First-principles data

[r2SCAN+U] CoF₂ (space group P4₂/mnm): calculated density = 4.59 g/cc, formation energy with respect to competing phases = -336 meV per atom [observed: density = 4.46 g/cm³ (298 K)]
[DFT (PBE)] PtTl2 (space group I4/mcm): magnetization M = 0.00 μB/atom
[hybrid DFT (HSE06)] TlSbF₆ (space group R-3m): theoretical energy gap = 6.22 eV
[r2SCAN+D4] ZrH₂B₂O₄ (space group P-4m2): cell volume per atom = 15.7 Å3/atom
[r2SCAN+U] LiFeTiO₄ (space group Cm): formation energy per atom = -2.46 eV atom⁻¹
[hybrid DFT (HSE06)] Tl₃SeF (space group R-3): theoretical direct band gap = 1.43 eV
[DFT (r2SCAN)] CuFeO(AsO4) (space group Pnma): maximum local magnetic moment = 3.70 Bohr magnetons, magnetisation μ0M = 0.00 T, min(E_non-FM) − EFM = -1 meV per magnetic atom
[hybrid DFT (HSE06)] LuF₃ (space group Pnma): theoretical energy gap = 9.99 eV
[r2SCAN+rVV10] CsCrBr₃ (space group P2₁/c): formation energy per atom = -1.44 eV atom⁻¹
[DFT (PBE)] Tl₄SnTe₂Se (space group I4/mcm): cell volume per atom = 31.9 Å3/atom
[DFT (r2SCAN)] Mn₂FeZn (space group Cmmm): calculated density = 7.10 g/cc, atomization energy per atom = 3.12 eV atom⁻¹, N(EF) = 0.44 per eV per atom
[LAK] ordered Na₀.₅Li₂.₅P (space group P4/mmm): magnetization M = 0.00 μB/atom
[r2SCAN+rVV10] Y₈As₃I₈ (space group P2/m) (remark: the magnetic order is undecided): magnetization M = 0.00 μB/atom
[r2SCAN0] ScP₃O₉ (space group Cc): theoretical direct band gap = 8.71 eV, calculated density = 2.72 g/cc, formation energy with respect to competing phases = 8 meV per atom [observed: ScP3O9 (I-43d): density = 2.48 g/cm³]
[DFT (r2SCAN)] Li₂Be₆GeN₆ (space group P-31m): cell volume per atom = 7.0 Å3/atom
[r2SCAN+rVV10] delafossite AuAlO₂ (space group R-3m): theoretical energy gap = 0.94 eV